First-principles data

Ti3Sr2BaO9 (No. 123) (ε_biax = -0.8% in the (001) plane) was studied in PBEsol, where its volume equals 11.9 Å³/atom.
Within PBEsol, HfTi7Si7Ge (Pm) (+1.5% biaxial strain in the (001) plane) is found to have a density of states within about 0.4 eV of the Fermi level of 0.408 states/eV per atom, an energy relative to the unstrained cell of 6.437 meV/atom and a mean in-plane stress, positive in tension of 4.595 GPa.
HfZrO4 (P-4m2) (-1.2% biaxial strain in the (001) plane) was studied in PBEsol, where its lattice constant a equals 3.526 Å, its lattice constant c equals 5.182 Å, its density equals 8.599 g/cm³, its mean distance to the nearest neighbour equals 2.055 Å, its shortest distance from O to its first shell of neighbours equals 2.050 Å and its longest distance from O to its first shell of neighbours equals 2.061 Å.
Within PBE+D3(BJ), In4SeS3 (P3m1) is found to have a volume of 27.1 Å³/atom.
Within LDA, TiSTe (No. 186) is found to have a calculated band gap of 0.00 eV.
NbScGe2 (No. 38) was studied in PBEsol, where its formation energy equals -0.46 eV/atom.
Within r2SCAN, NbTa5N6 (No. 8) (ε_biax = +1% in the (010) plane) is found to have a density of states within about 0.4 eV of the Fermi level of 0.103 states/eV per atom, an energy relative to the unstrained cell of 4.647 meV/atom and a mean in-plane stress, positive in tension of 6.774 GPa.
B2 HfPt (Pm-3m) was studied in PBEsol, where its density of states within about 0.2 eV of the Fermi level equals 0.788 states/eV per atom, its mean Fermi velocity equals 6.240 10⁵ m/s, its shear modulus (Hill average) equals 33.13 GPa, its Young's modulus (Hill average) equals 94.16 GPa, its elastic constant C11 equals 221.6 GPa and its elastic constant C12 equals 186.6 GPa.
Within PBEsol, VTa3N4O4 (No. 8) is found to have a volume of 12.9 Å³/atom.
Within LAK, a nanosheet of ordered In0.5Ga0.5Se (in-plane εxx = εyy = +0.75%) is found to have an energy relative to the unstrained cell of 0.856 meV/atom and a mean in-plane stress, positive in tension of 0.583 N/m.
Within PBEsol, FePt (No. 221) (remark: not the ground state; without LO-TO splitting) is found to have a highest zone-center phonon frequency of 170 cm-1.
yttrium nickel borocarbide (No. 139) ([001] axis strained by -3%, remaining dimensions unchanged) was studied in PBEsol (remark: doubtful), where its uniaxial stress, positive in tension equals -8.781 GPa.